At the LAK on r²SCAN geometries level, an O atom (neighbours Ga at 1.91 Å (which has 4 O), Ga at 1.91 Å (3 O), Zn at 2.06 Å (4 O), In at 2.39 Å (6 O); 3.64 Å from the defect) at an O vacancy holding one H (charge 0; as H on metal; the missing O was bonded to 1 In, 1 Ga and 2 Zn; nearest metals Ga at 1.8 Å, Zn at 2.1 Å, In at 2.4 Å, Zn at 2.6 Å and Ga at 2.6 Å) in a-InGaZnO$_{4}$ obtained at a quenching rate of 270 K ps⁻¹ (remark: a learned potential made the glass; this form is never the stable one in HSE06) shows a s-like net spin within the atom's PAW radius of 0.004 electrons and a p spin population ρ$_{p}$ inside the atom's PAW sphere of 0.052 electrons.